Calculated properties

antifluorite SnMg₂ in Fm-3m, cubic ((001) biaxial strain, ε = +2%) was studied in DFT-PBEsol, where its electronic density of states near the Fermi level (within about 0.2 eV) equals 0.096 states/eV per atom, its energy difference ΔE with respect to the unstrained lattice equals 4.918 meV atom⁻¹ and its average in-plane normal stress (+ tensile, − compressive) equals 1.495 GPa.
fluorite-type Ga₂Au (uniaxial strain ε = -2.4% along [001]) was studied in DFT-r2SCAN, where its electronic density of states near the Fermi level (within about 0.2 eV) equals 0.288 states/eV per atom, its avg. Fermi velocity vF equals 11.67 10⁵ m/s, its ħω_p (directional average) equals 7.723 eV, its ab-plane unscreened plasma frequency equals 7.859 eV, its free-carrier plasma energy in the c direction equals 7.444 eV and its product of resistivity and electron mean free path, averaged over directions equals 10.79 10⁻¹⁶ Ω m².
AlRhRuTa in P4mm, tetragonal was studied in LDA (VWN), where its electronic density of states near the Fermi level (within about 0.2 eV) equals 0.603 states/eV per atom and its avg. Fermi velocity vF equals 4.320 10⁵ m/s.
V₃N in P6₃22, hexagonal was studied in DFT-r2SCAN, where its electronic density of states near the Fermi level (within about 0.2 eV) equals 1.101 states/eV per atom.
WTaC in P3m1, trigonal was studied in DFT-PBEsol, where its electronic density of states near the Fermi level (within about 0.2 eV) equals 0.325 states/eV per atom, its avg. Fermi velocity vF equals 6.769 10⁵ m/s, its Voigt–Reuss–Hill shear modulus equals 175.8 GPa, its Young's modulus E in the Hill approximation equals 441.6 GPa, its elastic modulus C11 equals 546.5 GPa and its elastic modulus C12 equals 146.4 GPa.
Within DFT-PBEsol, NbHfCN in P3m1, trigonal is found to have an electronic density of states near the Fermi level (within about 0.2 eV) of 0.175 states/eV per atom, an avg. Fermi velocity vF of 4.795 10⁵ m/s, a Voigt–Reuss–Hill shear modulus of 165.7 GPa, a Young's modulus E in the Hill approximation of 417.6 GPa, an elastic modulus C11 of 551.2 GPa and an elastic modulus C12 of 172.3 GPa.
hcp Hf in P6₃/mmc, hexagonal (at 3 gigapascals) was studied in MS2, where its electronic density of states near the Fermi level (within about 0.2 eV) equals 0.725 states/eV per atom and its avg. Fermi velocity vF equals 3.870 10⁵ m/s.
Within DFT-r2SCAN, LiGa in Fd-3m (remark: doubtful) is found to have an electronic density of states near the Fermi level (within about 0.2 eV) of 0.080 states/eV per atom.
Within DFT-PBE, SnAuCu in I4/mmm, tetragonal is found to have an electronic density of states near the Fermi level (within about 0.2 eV) of 0.319 states/eV per atom.
Within DFT-PBE, B2 AlRu (at 2.5 gigapascals) is found to have an electronic density of states near the Fermi level (within about 0.2 eV) of 0.799 states/eV per atom, an avg. Fermi velocity vF of 5.531 10⁵ m/s, a ħω_p (directional average) of 7.766 eV and a product of resistivity and electron mean free path, averaged over directions of 5.574 10⁻¹⁶ Ω m².
Be in P63/mmc (+1.5% biaxial strain in the (10-10) plane, other dimensions held) was studied in DFT-r2SCAN, where its electronic density of states near the Fermi level (within about 0.2 eV) equals 0.058 states/eV per atom, its ħω_p (directional average) equals 5.732 eV, its product of resistivity and electron mean free path, averaged over directions equals 20.13 10⁻¹⁶ Ω m², its energy difference ΔE with respect to the unstrained lattice equals 3.728 meV atom⁻¹ and its average in-plane normal stress (+ tensile, − compressive) equals 4.926 GPa.
Within DFT-r2SCAN, Al₅CuMoW in P4/mmm, tetragonal is found to have an electronic density of states near the Fermi level (within about 0.2 eV) of 0.094 states/eV per atom, a Voigt–Reuss–Hill shear modulus of 115.0 GPa, a Young's modulus E in the Hill approximation of 279.3 GPa, an elastic modulus C11 of 274.2 GPa, an elastic modulus C12 of 145.1 GPa and an elastic modulus C13 of 74.91 GPa.
Within DFT-r2SCAN, MoTiTa in P3m1, trigonal is found to have an electronic density of states near the Fermi level (within about 0.2 eV) of 1.005 states/eV per atom, a Voigt–Reuss–Hill shear modulus of 65.38 GPa, a Young's modulus E in the Hill approximation of 175.8 GPa, an elastic modulus C11 of 267.4 GPa, an elastic modulus C12 of 173.6 GPa and an elastic modulus C13 of 139.3 GPa.
hcp Mg in P63/mmc (+1.5% biaxial strain in the (10-10) plane) was studied in PBE+rVV10L, where its electronic density of states near the Fermi level (within about 0.2 eV) equals 0.426 states/eV per atom, its ħω_p (directional average) equals 7.803 eV, its product of resistivity and electron mean free path, averaged over directions equals 9.434 10⁻¹⁶ Ω m² and its average in-plane normal stress (+ tensile, − compressive) equals 0.529 GPa.
Within AM05, B2 HfRu in Pm-3m is found to have an electronic density of states near the Fermi level (within about 0.2 eV) of 0.225 states/eV per atom and an avg. Fermi velocity vF of 7.369 10⁵ m/s.
Within LAK, PtNiSi4 in R-3m is found to have an electronic density of states near the Fermi level (within about 0.2 eV) of 0.305 states/eV per atom.